First-principles data

According to GGA-PBEsol, Si5C2Sn3 in No. 8 (external pressure of 5 GPa) has a cell volume per atom of 17.6 A^3/atom.

According to r²SCAN, VNiPd in No. 59 has a mass per unit volume of 9.397 g/cm3, an average nearest-neighbor distance ⟨dNN⟩ of 2.510 angstrom, a cell length a of 3.648 angstrom, a b of 7.954 angstrom, a length of lattice vector c of 5.263 angstrom and an average distance from the V site to its 12 nearest neighbors of 2.618 angstrom.